Crystal	Case	Method	Remark	Result
isolated neutral Ga–Au diatomic system	lowest electronic state found, head-on collision, by centre-of-mass energy	scalar-relativistic r2SCAN	not checked against measurements	minimum approach distance at an energy of 1000 eV 0.672 Å; minimum approach distance at an energy of 3000 eV 0.4969 Å
gaseous Nb(NtBu)Cl3	name: (tert-butylimido)trichloroniobium	ωB97M-V//ωB97X-D3(BJ)	-	N 2p contribution to the orbital from which the electron is removed in vertical ionisation 46 %; Cl 3p contribution to the orbital from which the electron is removed in vertical ionisation 20 %; Nb 4d contribution to the orbital from which the electron is removed in vertical ionisation 15 %; C 2p contribution to the orbital from which the electron is removed in vertical ionisation 14 %; RMS radius of the orbital vacated by vertical ionization 2.0 Å
H_i in a-In-Ga-Zn-O (In:Ga:Zn = 2:1:2)	charge -1, with H bonded to Zn at 1.62 Å, In at 2.06 Å, and 2.48 Å from the nearest O	DFT-r2SCAN	a learned potential made the glass; this method's wavenumbers just missed their lab check	highest H vibrational frequency in the harmonic approximation 1526 cm^-1; Bader charge of H -0.44 e
dissociative electron attachment to gas-phase SiH2(OSiH3) yielding H⁻ and SiH(OSiH3)	-	r2SCAN-D4//ωB97X-D3(BJ)	not checked against measurements	thermochemical onset at 0 K 2.01 eV
the gas-phase dissociative ionization e⁻ + BeI2 → BeI + I⁺ + 2 e⁻	-	B2GP-PLYP-D3(BJ)//ωB97X-D3(BJ)	not checked against measurements	thermochemical onset at 0 K 14.18 eV
thermal ALD of Ru on Ru(0001) from Ru(C6H6)(tmm), then CH3CH2I, then H2	doses: 10 Pa for 2 s then 100 Pa for 10 s then 100 Pa for 10 s, with 5 s purges, tmm: trimethylenemethane	a mean-field microkinetic model on RPBE//rev-vdW-DF2 (worse than guessing on published processes)	this model missed its lab check; the model has no sink for the precursor's carbon, so any that stays limits growth; no growth of Ru, with solid C favoured; that may be false, as this functional puts deposition too far uphill	net GPC (Ru, 100 °C) 0.00 atoms/nm²; net GPC (Ru, 200 °C) 0.00 atoms/nm²; net GPC (Ru, 300 °C) 0.00 atoms/nm²; net GPC (Ru, 400 °C) 0.00 atoms/nm²
InGaZnO4 quenched into the amorphous state at 3 K ps⁻¹	In atom (bonded to 6 O at 2.10 to 2.26 Å), defect-free, quenched sample 1	HSE06 on r2SCAN geometries	such values missed their lab check, which had only other elements; a learned potential made the glass	C_Q (e²qQ/h) of ¹¹⁵In -80 MHz
TiCl4 adsorbed on hydroxylated wurtzite ZnO(0001) with 5.6 bridging OH per nm²	coverage 0.92 per nm², intact	RPBE-D3//r2SCAN+rVV10	not checked against measurements; the slab has an unscreened polarization field; a bond of the surface opens	adsorbate binding energy E_b (more negative = stronger binding) -3.45 eV
oxygen vacancy (V_O) in amorphous gallium zinc oxide with Ga:Zn = 2:1	168-atom sample no. 7	DD-PBE0 + transition-state theory with r2SCAN prefactors	a learned potential made the glass; not checked against measurements; corrected for the glass's own relaxation	log₁₀(D / cm² s⁻¹) in charge state +2 at 100 °C -26.9; log₁₀(D / cm² s⁻¹) in charge state +2 at 200 °C -21.5; log₁₀(D / cm² s⁻¹) in charge state +2 at 300 °C -18.0; log₁₀(D / cm² s⁻¹) in charge state +2 at 400 °C -15.6
clean Mo(110)	bis(tert-butylimido)bis(dimethylamido)molybdenum adsorbed on a full inhibitor layer of acetylacetone (enol) (bound by Hacac → C5H7O2* + ½ H2; 3.3 per nm²), less one molecule per cell,, 1.54 nm² cell	transition-state theory on r2SCAN+rVV10	not checked against measurements; with estimated vibrations	E_a(molecular desorption, 250 °C) in the Arrhenius rate law 0.85 eV; log10 of the pre-exponential factor for molecular desorption in s⁻¹ at 250 °C 19.7; lg(k_des/s⁻¹), molecular desorption, T = 150 °C 9.6; lg(k_des/s⁻¹), molecular desorption, T = 250 °C 11.5; lg(k_des/s⁻¹), molecular desorption, T = 350 °C 12.8
β-Si3N4(0001) surface with 6.0 NH2/nm² and 6.0 NH/nm²	reaction N-H* + SiH3(NSi2H6) → N-SiH2(NSi2H6)* + H2 (first ligand exchange), 1.50 nm² cell	transition-state theory on rev-vdW-DF2//r2SCAN+rVV10	r2SCAN+rVV10 missed its lab check on barriers	common logarithm of the rate constant in s⁻¹ for the adsorbed reactant to cross the barrier at 300 °C 1.5; common logarithm of the rate constant in s⁻¹ for the adsorbed reactant to cross the barrier at 400 °C 2.9
the transition state of the gas-phase ligand exchange WF6 + SiH2Cl2 → WClF5 + SiH2ClF	singlet path	ωB97X-D3(BJ)	-	length of the forming Si–F bond 1.80 Å; MBO of the forming Si–F bond 0.60